Simulation summary

Interstitial H in Zr2N [P42/mnm] was studied in r2SCAN meta-GGA, where its binding energy of a single interstitial H atom equals 0.63 eV, its change in cell volume induced by one extra hydrogen atom equals -0.6 Å³ and its change in total magnetic moment of the cell on adding one H atom equals 0.00 μB. Within r2SCAN meta-GGA, H at an interstitial site ($\mathrm{H_{i}}$) in molybdenum boride (MoB) [#62] (remark: in a cell of 16 atoms) is found to have a binding energy of a single interstitial H atom of -1.25 eV and a change in cell volume induced by one extra hydrogen atom of 2.5 Å³. Within r2SCAN meta-GGA, H at an interstitial site ($\mathrm{H_{i}}$) in lithium scandium telluride (LiScTe$_2$) [#166] is found to have a binding energy of a single interstitial H atom of -1.54 eV, a change in cell volume induced by one extra hydrogen atom of 0.2 Å³ and a change in total magnetic moment of the cell on adding one H atom of 0.00 μB. H at an interstitial site ($\mathrm{H_{i}}$) in calcium niobium carbide (Ca$_6$Nb$_{10}$C$_{15}$) [#229] was studied in r2SCAN meta-GGA, where its binding energy of a single interstitial H atom equals 1.59 eV, its change in cell volume induced by one extra hydrogen atom equals 0.3 Å³ and its change in total magnetic moment of the cell on adding one H atom equals -0.77 μB.